r²SCAN+rVV10 run on MgSiO3 in the amorphous state, one H2O molecule, saddle point at a single cell's diffusion bottleneck, whose center is 1.51 Å from the closest atom of the guest-free glass, closest contact d(H–O) = 1.69 Å (remark: a learned potential made the glass; for the intact gas, which may also react with the glass; the gas reacts beyond the saddle; one of the path's saddles is unconfirmed, so the barrier may be too low; a lower path may be missing; the top is approximate, as no saddle converged) finished: harmonic wavenumber of the guest with the glass held still (7th highest mode) = 450 cm-1, harmonic wavenumber of the guest with the glass held still (8th highest mode) = 340 cm-1
r²SCAN+rVV10 run on amorphous Si44O66 cell representing SiOₓ at x = 1.5, one N2 molecule, at one cell's bottleneck, in a ring of 6 Si and 6 O atoms, centred 1.96 Å from the nearest atom of the undisturbed glass, closest contact N to O 2.44 Å, at the transition state (remark: the glass is a bond-switching model) finished: harmonic wavenumber of the guest with the glass held still (highest mode) = 2460 cm-1, harmonic wavenumber of the guest with the glass held still (2nd highest mode) = 330 cm-1, harmonic wavenumber of the guest with the glass held still (3rd highest mode) = 290 cm-1, harmonic wavenumber of the guest with the glass held still (4th highest mode) = 240 cm-1, harmonic wavenumber of the guest with the glass held still (5th highest mode) = 200 cm-1
r²SCAN+rVV10 run on GeS2 in the amorphous state, one CH4 molecule, saddle point at a single cell's diffusion bottleneck, whose center is 2.28 Å from the closest atom of the guest-free glass, closest contact d(H–S) = 2.67 Å (remark: a learned potential made the glass; what the saddle joins is unconfirmed; the barrier is only a lower bound for its path; one of the path's saddles is unconfirmed, so the barrier may be too low) finished: harmonic wavenumber of the guest with the glass held still (7th highest mode) = 1320 cm-1, harmonic wavenumber of the guest with the glass held still (8th highest mode) = 1310 cm-1, harmonic wavenumber of the guest with the glass held still (9th highest mode) = 1300 cm-1, harmonic wavenumber of the guest with the glass held still (10th highest mode) = 340 cm-1, harmonic wavenumber of the guest with the glass held still (11th highest mode) = 320 cm-1, harmonic wavenumber of the guest with the glass held still (12th highest mode) = 230 cm-1
r²SCAN+rVV10 run on Al2SiO5 in the amorphous state, one H2O molecule, at one cell's bottleneck, in a ring of 5 Al, 3 Si and 8 O atoms, centred 1.45 Å from the nearest atom of the undisturbed glass, closest contact H to O 1.65 Å, at the transition state (remark: a learned potential made the glass; bonds of the glass change; for the intact gas, which may also react with the glass; one of the path's saddles is unconfirmed, so the barrier may be too low; a lower path may be missing) finished: harmonic wavenumber of the guest with the glass held still (7th highest mode) = 550 cm-1, harmonic wavenumber of the guest with the glass held still (8th highest mode) = 300 cm-1
r²SCAN+rVV10 run on InGaZnO4 in the amorphous state, one Kr atom, at rest in the deepest energy well of a single cell, centered 2.27 Å from the closest atom of the undisturbed matrix, with a closest contact of 2.65 Å between Kr and Zn (remark: a learned potential made the glass; bonds of the glass change) finished: harmonic wavenumber of the guest with the glass held still (highest mode) = 170 cm-1, harmonic wavenumber of the guest with the glass held still (2nd highest mode) = 130 cm-1, harmonic wavenumber of the guest with the glass held still (3rd highest mode) = 110 cm-1
r²SCAN+rVV10 run on Y2O3 in the amorphous state, one triplet O2 molecule, at rest in the lowest-energy site of one cell, centered 2.32 Å from the nearest atom of the pristine glass, shortest O–O contact 2.40 Å (remark: a learned potential made the glass; bonds of the glass change; the search can miss sites where the gas takes an electron or reacts; the gas is partly an ion, which semilocal DFT favours; some of the gas's spin passes to the glass) finished: harmonic wavenumber of the guest with the glass held still (highest mode) = 1150 cm-1, harmonic wavenumber of the guest with the glass held still (2nd highest mode) = 280 cm-1, harmonic wavenumber of the guest with the glass held still (3rd highest mode) = 250 cm-1, harmonic wavenumber of the guest with the glass held still (4th highest mode) = 230 cm-1, harmonic wavenumber of the guest with the glass held still (5th highest mode) = 190 cm-1, harmonic wavenumber of the guest with the glass held still (6th highest mode) = 160 cm-1
r²SCAN+rVV10 run on Y2Si2O7 in the amorphous state, one triplet O2 molecule, at one cell's bottleneck, in a ring of 2 Y, 3 Si and 5 O atoms, centred 1.28 Å from the nearest atom of the undisturbed glass, closest contact O to O 2.30 Å, at the transition state (remark: a learned potential made the glass; bonds of the glass change; the search can miss sites where the gas takes an electron or reacts; the gas is partly an ion, which semilocal DFT favours; a lower path may be missing) finished: harmonic wavenumber of the guest with the glass held still (highest mode) = 1360 cm-1, harmonic wavenumber of the guest with the glass held still (2nd highest mode) = 370 cm-1, harmonic wavenumber of the guest with the glass held still (3rd highest mode) = 320 cm-1, harmonic wavenumber of the guest with the glass held still (4th highest mode) = 270 cm-1, harmonic wavenumber of the guest with the glass held still (5th highest mode) = 200 cm-1
r²SCAN+rVV10 run on La2Si2O7 in the amorphous state, one Ne atom, at rest in the deepest energy well of a single cell, centered 2.6 Å from the closest atom of the undisturbed matrix, with a closest contact of 2.61 Å between Ne and O (remark: a learned potential made the glass; bonds of the glass change; counted from a lower form of the glass; a structure isn't fully relaxed) finished: harmonic wavenumber of the guest with the glass held still (highest mode) = 180 cm-1, harmonic wavenumber of the guest with the glass held still (2nd highest mode) = 130 cm-1, harmonic wavenumber of the guest with the glass held still (3rd highest mode) = 80 cm-1